Computed values

crystal	symmetry	theory	result
Ba3VSe5	I4/mcm, no. 140	r²SCAN+rVV10	mass per unit volume 5.27 g/cm^3; decomposition energy ΔEd (compound minus competing phases) 6 meV atom⁻¹; E_coh 4.68 eV per atom
KHf2TiN4	Pm, no. 6	DFT-PBEsol	net magnetic moment μ 0.00 μ_B/atom